pristine Ru(0001) against hydroxylated m-ZrO2(-111) carrying 4.5 μ-OH per nm², initial uptake of bis(ethylcyclopentadienyl)ruthenium after the inhibitor aniline (100 Pa; a layer with a one-molecule gap in each cell wherever it stays), precursor at 10 Pa
functional: transition-state theory on r2SCAN+rVV10 (no better than guessing on published processes)
remark: this method missed its lab check on sticking probabilities; first steps on ideal surfaces, not a film's selectivity; this approach missed its lab check on selectivity; uptake on Ru(0001) may be too high
log10 of the Ru(0001)/ZrO2 uptake rate ratio at 150 °C: 20.4